Simulation summary

* non-crystalline In–Ga–Zn oxide with [In]:[Ga]:[Zn] = 3:2:1, O atom (bonded to 1 In and 2 Ga; 3.02 Å from the defect) at an O vacancy (charge 0; the missing O was bonded to 1 In and 2 Ga; nearest metals In at 1.7 Å, Ga at 1.8 Å, Ga at 2.6 Å, Ga at 3.1 Å and In at 3.8 Å): r²SCAN (remark: not checked against measurements; a learned potential made the glass; with the core hole its sign may differ) initial-state chemical shift of the O 1s binding energy from its mean in the defect-free film -0.08 eV, O 1s binding energy shift without final-state effects, relative to the same atom in the absence of the defect -0.06 eV
* amorphous Ga-Zn oxide (Ga:Zn = 1:2), O atom (bonded to 2 Ga and 1 Zn; 3.00 Å from the defect) at an O vacancy (charge +2; the missing O was bonded to 1 Ga and 2 Zn; nearest metals Zn at 2.1 Å, Zn at 2.1 Å, Ga at 2.5 Å, Zn at 2.9 Å and Zn at 3.3 Å): r²SCAN (remark: not checked against measurements; a learned potential made the glass; includes a lasting rearrangement of the glass; without the cell's charged background, about 0.2 eV higher per unit of positive charge; with the core hole its sign may differ) initial-state chemical shift of the O 1s binding energy from its mean in the defect-free film 0.36 eV, O 1s binding energy shift without final-state effects, relative to the same atom in the absence of the defect 0.14 eV
* non-crystalline Ga2O3, O atom (bonded to 3 Ga; 3.24 Å from the defect) at an O vacancy (charge 0; the missing O was bonded to 3 Ga; nearest metals Ga at 1.4 Å, Ga at 1.5 Å, Ga at 2.3 Å, Ga at 3.3 Å and Ga at 3.3 Å): r²SCAN (remark: not checked against measurements; a learned potential made the glass; with the core hole its sign may differ) initial-state chemical shift of the O 1s binding energy from its mean in the defect-free film -0.16 eV, O 1s binding energy shift without final-state effects, relative to the same atom in the absence of the defect 0.00 eV
* amorphous In-Ga-O with In:Ga = 1:1, O atom (bonded to 1 In and 2 Ga; 2.86 Å from the defect) at an O vacancy holding one H (charge +1; as H on metal; the missing O was bonded to 3 In and 1 Ga; nearest metals Ga at 1.9 Å, In at 2.3 Å, In at 2.6 Å, In at 2.7 Å and Ga at 3.6 Å): r²SCAN (remark: not checked against measurements; a learned potential made the glass; without the cell's charged background, about 0.2 eV higher per unit of positive charge; with the core hole its sign may differ) initial-state chemical shift of the O 1s binding energy from its mean in the defect-free film 0.74 eV, O 1s binding energy shift without final-state effects, relative to the same atom in the absence of the defect 0.09 eV
* non-crystalline In–Ga–Zn oxide with [In]:[Ga]:[Zn] = 1:2:1, O atom (bonded to 1 In and 2 Ga; 3.66 Å from the defect) at an O vacancy holding one H (charge -1; as H on metal; the missing O was bonded to 1 In, 1 Ga and 1 Zn; nearest metals Zn at 1.7 Å, Ga at 1.9 Å, In at 2.6 Å, Ga at 3.0 Å and Ga at 3.4 Å): r²SCAN (remark: not checked against measurements; a learned potential made the glass; it may ionize in a larger cell; metals trap two of the electrons, and in HSE06 such forms are almost never as stable as charge +1; without the cell's charged background, about 0.2 eV higher per unit of positive charge; with the core hole its sign may differ) initial-state chemical shift of the O 1s binding energy from its mean in the defect-free film 0.19 eV, O 1s binding energy shift without final-state effects, relative to the same atom in the absence of the defect -0.09 eV
* amorphous In-Zn-O with In:Zn = 2:1, O atom (bonded to 2 In and 1 Zn; 2.83 Å from the defect) at interstitial H (charge -1; as a hydroxyl; nearest metals In at 2.6 Å, In at 2.8 Å, In at 2.8 Å, In at 2.8 Å and In at 3.2 Å): r²SCAN (remark: not checked against measurements; a learned potential made the glass; it may ionize in a larger cell; metals trap two of the electrons, and in HSE06 such forms are almost never as stable as charge +1; includes a lasting rearrangement of the glass; without the cell's charged background, about 0.2 eV higher per unit of positive charge; with the core hole its sign may differ) initial-state chemical shift of the O 1s binding energy from its mean in the defect-free film -0.05 eV, O 1s binding energy shift without final-state effects, relative to the same atom in the absence of the defect 0.01 eV
* amorphous In-Ga-O with In:Ga = 1:2, O atom (neighbours Ga at 1.85 Å (which has 4 O), Ga at 1.89 Å (5 O), Ga at 1.94 Å (5 O); 2.37 Å from the defect) at an O vacancy with one H 4.3 Å away (charge +1; as H on metal; the missing O was bonded to 1 In and 2 Ga; the metals nearest to the vacant site are Ga at 1.9 Å, In at 2.0 Å, Ga at 2.3 Å, In at 2.9 Å and Ga at 3.5 Å): r²SCAN (remark: not checked against measurements; a learned potential made the glass; without the cell's charged background, about 0.2 eV higher per unit of positive charge; with the core hole its sign may differ) initial-state chemical shift of the O 1s binding energy from its mean in the defect-free film -0.39 eV, O 1s binding energy shift without final-state effects, relative to the same atom in the absence of the defect -1.14 eV
* amorphous Ga-Zn-O with Ga:Zn = 2:1, O atom (bonded to 1 Ga and 3 Zn; to 1 Ga and 2 Zn without the defect; 3.43 Å from the defect) at interstitial H (charge -1; as H on metal; nearest metals Ga at 1.6 Å, Zn at 2.1 Å, Ga at 2.3 Å, Ga at 2.9 Å and Ga at 3.1 Å): r²SCAN (remark: not checked against measurements; a learned potential made the glass; usually not the lowest form at this charge; includes a lasting rearrangement of the glass; without the cell's charged background, about 0.2 eV higher per unit of positive charge; with the core hole its sign may differ) initial-state chemical shift of the O 1s binding energy from its mean in the defect-free film -0.02 eV, O 1s binding energy shift without final-state effects, relative to the same atom in the absence of the defect 0.05 eV
* amorphous In-Zn oxide (In:Zn = 1:2), O atom (bonded to 2 In and 2 Zn; 3.63 Å from the defect) at an O vacancy (charge +2; the missing O was bonded to 4 Zn; nearest metals Zn at 2.0 Å, Zn at 2.4 Å, Zn at 2.8 Å, Zn at 2.8 Å and Zn at 3.1 Å): r²SCAN (remark: not checked against measurements; a learned potential made the glass; includes a lasting rearrangement of the glass; without the cell's charged background, about 0.2 eV higher per unit of positive charge; with the core hole its sign may differ) initial-state chemical shift of the O 1s binding energy from its mean in the defect-free film 0.36 eV, O 1s binding energy shift without final-state effects, relative to the same atom in the absence of the defect 0.25 eV
* non-crystalline In–Ga–Zn oxide with [In]:[Ga]:[Zn] = 1:3:2, O atom (bonded to 3 Ga; 3.52 Å from the defect) at interstitial H (charge +1; as a hydroxyl; nearest metals Ga at 2.3 Å, Ga at 2.4 Å, Zn at 2.5 Å, Zn at 2.9 Å and Ga at 3.1 Å): r²SCAN (remark: not checked against measurements; a learned potential made the glass; includes a lasting rearrangement of the glass; without the cell's charged background, about 0.2 eV higher per unit of positive charge; with the core hole its sign may differ) initial-state chemical shift of the O 1s binding energy from its mean in the defect-free film 0.08 eV, O 1s binding energy shift without final-state effects, relative to the same atom in the absence of the defect 0.44 eV
* amorphous Ga-Zn-O with Ga:Zn = 1:1, O atom (bonded to 3 Ga; 3.80 Å from the defect) at an O vacancy (charge +2; the missing O was bonded to 1 Ga and 3 Zn; nearest metals Ga at 2.1 Å, Zn at 2.7 Å, Zn at 2.8 Å, Zn at 2.9 Å and Ga at 3.2 Å): r²SCAN (remark: not checked against measurements; a learned potential made the glass; includes a lasting rearrangement of the glass; without the cell's charged background, about 0.2 eV higher per unit of positive charge; with the core hole its sign may differ) initial-state chemical shift of the O 1s binding energy from its mean in the defect-free film 0.73 eV, O 1s binding energy shift without final-state effects, relative to the same atom in the absence of the defect 0.46 eV
* amorphous phase of InGaZnO4 (270 K/ps quench), O atom (bonded to 4 In; to 3 In without the defect; 3.96 Å from the defect) at interstitial H (charge +1; as a hydroxyl; nearest metals Ga at 2.4 Å, Zn at 2.5 Å, Ga at 3.2 Å, Ga at 3.3 Å and In at 3.4 Å): r²SCAN (remark: not checked against measurements; a learned potential made the glass; without the cell's charged background, about 0.2 eV higher per unit of positive charge; with the core hole its sign may differ) initial-state chemical shift of the O 1s binding energy from its mean in the defect-free film 0.27 eV, O 1s binding energy shift without final-state effects, relative to the same atom in the absence of the defect 0.39 eV